Simulation summary

1. Si, Ge-vacancy complex (GeSi–VSi), M_tot = 1 μ_B at q = -1, M_tot = 0 μ_B at q = -2, metastable state at q = -1: DD-r²SCAN + one-dimensional multiphonon theory with HSE06 coupling (remark: one vibration describes it poorly; such values missed their lab check badly, and real capture can be far faster) direct NMP electron capture cross section, 300 K, charge state -1 1.2e-17 cm²
2. a-SiO2 (4.1 OH/nm²), reaction O-H* + Ru(tmm)(CO)3 → O-Ru(CO)3(tmm·H)* (Ru(tmm)(CO)3 = tricarbonyl(trimethylenemethane)ruthenium) at a full inhibitor layer of methanesulfonic acid (bound by MeSO3H + OH* → CH3SO3* + H2O; 3.4 per nm²), less one molecule per cell,, A = 1.45 nm², P = 10 Pa: transition-state theory on optB88-vdW//r²SCAN+rVV10 (remark: not checked against measurements; from a constrained structure, not a true saddle; one patch of a glass that a learned potential made; the slab has a lower form; with estimated vibrations) kB T² d ln k/dT for the reaction from the adsorbed state at 250 °C 1.31 eV, log10 of the surface reaction rate constant relative to the adsorbed state, k in s⁻¹, T = 250 °C -0.7, log10 of the reverse rate constant in s⁻¹ at 250 °C 7.1, log10 of the site-normalised forward rate (s⁻¹) at 250 °C, reverse step neglected -5.0
3. clean Si(001)-2×1 covered by a two-atomic-layer Ge overlayer, reaction AsH3(g) → AsH2* + H* (dissociative adsorption) at the two atoms of one dimer (bare Ge and bare Ge), lateral cell area of 2.36 nm²: transition-state theory on HSE06-D3(BJ)//r²SCAN+rVV10 (remark: r2SCAN+rVV10 missed its lab check on barriers) log10 of the reaction rate per free site in s⁻¹ from the gas at 1 Torr and 400 °C 2.9, log10 of the reaction rate per free site in s⁻¹ from the gas at 1 Torr and 600 °C 2.8, log10 of the reaction rate per free site in s⁻¹ from the gas at 1 Torr and 800 °C 2.8, log10 of the reaction rate per free site in s⁻¹ from the gas at 1 Torr and 1000 °C 2.9, lg(k/s⁻¹), adsorbed state → TS, at 400 °C 6.1, lg(k/s⁻¹), adsorbed state → TS, at 600 °C 7.6
4. low-density amorphous structure of InGaZnO4 at 5.24 grams per cubic centimetre, O atom (neighbours Zn at 1.98 Å (which has 4 O), In at 2.09 Å (4 O), In at 2.10 Å (5 O); 3.52 Å from the defect) at an O vacancy holding one H (charge 0; as H on metal; the missing O was bonded to 1 In, 1 Ga and 1 Zn; nearest metals Zn at 1.9 Å, In at 2.3 Å, Ga at 3.2 Å, In at 3.7 Å and In at 3.8 Å): HSE06 on r²SCAN geometries (remark: not checked against measurements; a learned potential made the glass; it may ionize in a larger cell; this form is never the stable one in HSE06) isotropic component of the ¹⁷O hyperfine tensor -104 MHz, smallest-magnitude principal value of the ¹⁷O hyperfine tensor -101 MHz, ¹⁷O HFC tensor principal value of intermediate magnitude -102 MHz, largest-magnitude principal value of the ¹⁷O hyperfine tensor -110 MHz
5. gaseous ZrFCl2, name: dichlorofluorozirconium: binary-encounter-Bethe (BEB) theory on Hartree-Fock orbitals with an ωB97M-V threshold (remark: not checked against measurements; Hartree-Fock's electronic state may differ from DFT's) σ_max (total electron-impact ionization) 10.8 Å², electron energy at the peak of the ionisation cross section 77 eV
6. amorphous Ti36Al54C10, melt-quenched, atoms at rest: LDA + Kubo-Greenwood on PBEsol geometries (remark: the same calculation in r2SCAN missed its lab check on glasses; some light atoms bonded to each other; a learned potential made the glass) electrical resistivity in the T → 0 limit 186 μΩ cm
7. amorphous Si3N4 with 4.3 NH2 and 4.3 NH per nm², reaction N-H* + MoOF4 → N-MoOF3* + HF at a full inhibitor layer of acetylacetone (enol) (bound by Hacac + NH2* → C5H7O2* + NH3; 3.4 per nm²), 1.16 nm² cell: rev-vdW-DF2//r²SCAN+rVV10 (remark: not checked against measurements; from a constrained structure, not a true saddle; its edge-sharing tetrahedra may be unusually reactive; one patch of a glass that a learned potential made; the slab has a lower form) transition-state energy relative to the separated reactants 0.83 eV, activation barrier from the adsorbed state 1.95 eV, shift of the transition-state energy by the inhibitor, inhibited less uninhibited surface, each at its best site 1.42 eV
8. C (Fd-3m), Se on C's site, in its lowest form at each charge: r2SCAN (+/0) level relative to the valence band maximum 3.26 eV, pressure dependence of the (+1/0) level above EV, d(ET − EV)/dP 6 meV/GPa, pressure coefficient of the depth of the (+1/0) charge transition level below the conduction band edge -1 meV/GPa